DFT results

compound	system	functional	remark	Sn 3d5/2 binding energy (referenced to the vacuum level of the adsorbate-free surface, calibrated to one measured line) [eV]
clean rutile SnO₂(110)	surface Sn atom (bonded to 5 O, and to F of the adsorbate; 1.5 Å below the adsorbate-free surface's top heavy atom) beside reacted MoF6 (split into F5Mo (on O and Sn) and F (on Sn)), coverage 0.78 per nm²	HSE06 ΔSCF on r2SCAN+rVV10 geometries	its lab check passed, but had no case like this; its calibration, in a metal, may not carry over; other products may be lower; less sure, as electrons probably drifted into a level that the hole pulls down	493.90
Si₀.₅Ge₀.₅(100) with Si–OH and Ge–H on every dimer, alternating sides along the dimer row	Sn atom (in C8H26N4Sn; bonded to 4 N, and to Ge of the surface) of reacted Sn(NMe2)4 (turned into C8H26N4Sn (with H2 from the slab, on Ge)), coverage 0.82 per nm²	HSE06 ΔSCF on r2SCAN+rVV10 geometries	its lab check passed, but had no case like this; one random arrangement of the alloy; its calibration, in a metal, may not carry over; other products may be lower	490.80
hydroxylated monoclinic ZrO₂ (1̄11) facet with 4.5 μ-OH groups per nm²	Sn atom (bonded to 4 N, and to O of the surface) of intact adsorbed Sn(NMe2)4, coverage 0.75 per nm²	r2SCAN ΔSCF on r2SCAN+rVV10 geometries	its lab check passed, but had no case like this; its calibration, in a metal, may not carry over; a bond of the surface opens	491.00